First-principles data

- O1-NiO2 (space group P-3m1), +3.38% shear strain between [11-20] and [1-100]: DFT-LDA (remark: doubtful) electron effective mass 0.64 m_e
- SnGe3Se3Te (space group Amm2, No. 38): TASK electron effective mass 0.70 m_e
- Lu2CN2O2 (space group P-3m1, No. 164): DFT (PBEsol) electron effective mass 0.62 m_e
- C26H12S8 (space group P-1, No. 2), pressure: 2 GPa: HSE06+D3(BJ) (remark: doubtful) electron effective mass 1.74 m_e